Simulation summary

InSi4P [C2], (100) slab
functional: r2SCAN
ionization potential: 4.70 eV